formula; space group; functional; computed electronic band gap [eV]
Pt3Cu2Al3; P4mm; SOGGA11; 0.0